Simulation summary

formula & symmetry & case & method & result \\
\hline
double perovskite IrLaBa₂O₆ & #148 & under biaxial strain of -2.4% in the (0001) plane & rSCAN & density of states N(E) averaged over approximately EF ± 0.2 eV 0.348 states/eV per atom; spin polarization near EF -100 %; maximum atom-resolved spin moment 1.197 μB \\
Th3P4-type Zr₃N₄ & - & - & DFT (PBEsol) & mh* (harmonic average over directions) 0.718 m0 \\
hexagonal ordered Ta₀.₈Nb₀.₂N & #187 & - & r2SCAN meta-GGA & density of states N(E) averaged over approximately EF ± 0.2 eV 0.030 states/eV per atom \\
MnTiO3 & R3c & at 2 GPa & DFT (PBEsol) & calculated min. direct gap 0.827 eV \\